Calculated properties

Task: estimate the HSE06 hybrid DFT result for the (001) Ir2Rh surface (I41/amd) (t_film = 5.7 Å) (remark: doubtful: it includes the strain energy of another functional's geometry).
Answer: specific surface energy 3.06 J m-2

Task: estimate the r2SCAN meta-GGA result for the (110) surface of Ra2YMoO6 (Fm-3m) (6.0 Å film).
Answer: mean nearest-neighbour (NN) spacing 2.104 Å, distance between the top and bottom atomic planes of the slab 5.121 Å and shortest nearest-neighbor distance 1.773 Å

Task: estimate the WC result for a substitutional Mn impurity at the Fe site (site 6 of 6) in Fe6Co4PdNi (P4mm) (16.7% Mn-doped).
Answer: DOS near EF (about ±0.4 eV) 0.952 states/eV per atom, spin polarization ratio near the Fermi energy -41.81 %, net spin magnetisation per cell 24.6 μ_B and highest spin moment of any atom 2.950 μ_B

Task: estimate the HSE12s result for a neutral In-site vacancy (next to 3 Ag, 12 Cu and 1 In) in AgCu8In3 (Cm) (simulation box of 36 atoms).
Answer: DOS near EF (about ±0.4 eV) 0.292 states/eV per atom

Q: What does r2SCAN meta-GGA give for a substitutional Ge impurity at the As site in Ag2ZnAsS4 (I-4) (on 1 of 4 sublattice sites) (remark: doubtful: the cells may differ in a second way, such as a distortion that only some of them made, so their differences needn't come from the stated change)?
A: The DOS near EF (about ±0.4 eV) is 0.173 states/eV per atom.

Task: estimate the DFT (PBEsol) result for the (11-20) BaPtGa2 surface (R-3m) (t_film = 6.4 Å) (remark: doubtful).
Answer: DOS near EF (about ±0.2 eV) 0.881 states/eV per atom

Q: What does DFT (PBEsol) give for LaAu2In (P63/mmc)?
A: The atomic volume is 23.0 Å3/atom.

Task: estimate the DFT (PBEsol) result for the (11-20) CoPt2Cu2 surface (R3m) (t_film = 6.7 Å).
Answer: specific surface energy 2.20 J m-2